Within DFT-HSE06, Ga<sub>6</sub>Cu<sub>2</sub>As<sub>3</sub>PTe<sub>4</sub> (Fmm2) is found to have an energy of mixing ΔE<sub>mix</sub> (reference states: CuGa<sub>3</sub>As<sub>2</sub>Te<sub>2</sub> and CuGa<sub>3</sub>P<sub>2</sub>Te<sub>2</sub>, both in space group P-4m2) of 0.892 meV/atom.